{"formula": "orthorhombic TiWNbC3", "sg": "Amm2", "xc": "PBEsol", "remark": "doubtful", "resistivity at 300 K [μΩ cm]": 88.8}
{"formula": "Au2Ag2Al", "sg": "I4/mmm", "case": "on the lattice of Pd2Ag2Al", "xc": "r²SCAN", "resistivity at 300 K [μΩ cm]": 4.1}
{"formula": "hexagonal Ag3Au", "sg": "P-6m2", "xc": "r²SCAN", "resistivity at 300 K [μΩ cm]": 2.7}
{"formula": "orthorhombic Cu2AgRh", "sg": "Pmm2", "xc": "PBEsol", "resistivity at 300 K [μΩ cm]": 11.4}
{"formula": "tetragonal Rh3Cu", "sg": "I4/mmm", "xc": "r²SCAN", "resistivity at 300 K [μΩ cm]": 12.2}
{"formula": "SrRuGe3", "sg": "I4mm", "xc": "PBEsol", "resistivity at 300 K [μΩ cm]": 45.6}
{"formula": "tetragonal Pt2BaB2C", "sg": "I4/mmm", "xc": "r²SCAN", "resistivity at 300 K [μΩ cm]": 19.0}
{"formula": "tetragonal Pt3Nb", "sg": "P4/mmm", "case": "on the lattice of MoPt3", "xc": "r²SCAN", "resistivity at 300 K [μΩ cm]": 10.0}
{"formula": "WMo5Al2", "sg": "P-4m2", "xc": "r²SCAN", "resistivity at 300 K [μΩ cm]": 22.9}
{"formula": "MoAl", "sg": "P4/nmm", "xc": "PBEsol", "resistivity at 300 K [μΩ cm]": 15.4}
{"formula": "orthorhombic VTiTaSi6", "sg": "Fmm2", "xc": "r²SCAN", "resistivity at 300 K [μΩ cm]": 24.3}
{"formula": "tetragonal PdMoZr2", "sg": "P4/mmm", "case": "on the lattice of Ta2MoPd", "xc": "PBEsol", "resistivity at 300 K [μΩ cm]": 22.5}